{"compound": "rock-salt TaC", "space_group": "Fm-3m", "system": "Rh substituting for Ta, 1 in 16", "method": "vdW-DF-cx", "remark": "doubtful: it includes the strain energy of another functional's geometry", "substitution energy E_sub [eV]": 4.07}
{"compound": "TaRh2Al", "space_group": "P4/mmm", "method": "DFT-r2SCAN", "N(E) within ~0.2 eV of E_F [states/eV per atom]": 0.479, "average Fermi velocity [10⁵ m/s]": 6.178}
{"compound": "In7AlP4As4", "space_group": "Pm", "system": "neutral In vacancy (site 7 of 7), 32-atom cell", "method": "DFT (LDA)", "remark": "doubtful: the moment doesn't fit the electron count, so bands are partly filled on this k-mesh", "net spin magnetization integrated over the cell [μB]": 0.862, "largest atomic spin magnetic moment [μB]": 0.279}
{"compound": "BaCa2Zn2Ga2(11-20)", "space_group": "R-3m", "system": "slab thickness = 9.1 Å", "method": "DFT-PBEsol", "surface energy γ [J/m²]": 0.84}
{"compound": "BaPd2Bi3", "space_group": "R-3m", "system": "neutral interstitial H, 24-atom simulation cell, with respect to the elemental phases", "method": "PET-MAD-S 1.6 (machine-learned potential)", "E_f [eV]": 1.44}
{"compound": "titanium disilicide", "space_group": "C2/c", "method": "WC", "N(E) within ~0.4 eV of E_F [states/eV per atom]": 0.291}
{"compound": "Pt2AgS3", "space_group": "P-3m1", "system": "neutral Pt-on-Ag antisite, supercell of 36 atoms", "method": "OFR2", "remark": "doubtful: the moment doesn't fit the electron count, so bands are partly filled on this k-mesh", "net spin magnetization integrated over the cell [μB]": 0.704, "largest atomic spin magnetic moment [μB]": 0.208}
{"compound": "PdAgSn4", "space_group": "P4/mmm", "system": "In-for-Sn substitution, 1 of 16 replaced", "method": "HSEsol", "N(E) within ~0.4 eV of E_F [states/eV per atom]": 0.376}
{"compound": "Pb7S3Se4(1 1 0)", "space_group": "C2/m", "system": "slab thickness = 8.3 Å", "method": "DFT-HSE06", "E_vac − E_CBM [eV]": 3.49}
{"compound": "MgCu2SiSe4(1 0 0)", "space_group": "I-42m", "system": "slab thickness = 5.7 Å", "method": "DFT-PBEsol", "remark": "doubtful: the cells may differ in a second way, such as a distortion that only some of them made, so their differences needn't come from the stated change", "surface energy γ [J/m²]": 0.40}
{"compound": "Pt2Sn3", "space_group": "P6_3/mmc", "system": "Cu-for-Pt substitution, 25% Cu doping", "method": "WC", "N(E) within ~0.4 eV of E_F [states/eV per atom]": 0.340}
{"compound": "In3Al2P5(1 0 0)", "space_group": "C2", "system": "slab thickness = 4.5 Å", "method": "MS0", "remark": "doubtful: it includes the strain energy of another functional's geometry", "surface energy γ [J/m²]": 1.12}
{"compound": "Ti2Co3Ni", "space_group": "R-3m", "system": "Ta-for-Ti substitution, 1 of 8 replaced", "method": "DFT-r2SCAN", "remark": "doubtful: the cells may be in different spin or electronic states, so their differences needn't come from the stated change", "N(E) within ~0.4 eV of E_F [states/eV per atom]": 0.972}
{"compound": "LiCaBi(0 1 0)", "space_group": "Pnma", "system": "slab thickness = 11.7 Å", "method": "mBEEF", "remark": "doubtful: it includes the strain energy of another functional's geometry", "surface energy γ [J/m²]": 0.69}
{"compound": "RbErO2", "space_group": "R-3m", "system": "Zr-for-Er substitution, 1 of 7 replaced", "method": "DFT-r2SCAN", "substitution energy E_sub [eV]": -5.12}
{"compound": "BaSrBiAt", "space_group": "R3m", "method": "PET-MAD-S 1.6 (machine-learned potential)", "average volume per atom [Å^3/atom]": 46.0}